{"compound": "MnPb2I6", "space_group": "P-31m, No. 162", "method": "r2SCAN+rVV10", "largest spin moment on one atom [μB]": 4.652}
{"compound": "Cd2SeS", "space_group": "P3m1", "system": "2 + 2 superlattice", "method": "HSE", "computed band gap [eV]": 1.69}
{"compound": "SnZnCu2S4", "space_group": "I-42m, No. 121", "system": "+3% uniaxial strain along [100], other dimensions held", "method": "HSE", "computed smallest direct gap [eV]": 1.034}
{"compound": "Ga3N2As", "space_group": "P3m1, No. 156", "system": "-1% biaxial strain in the (10-10) plane", "method": "HSEsol", "volume [Å³ per atom]": 14.1}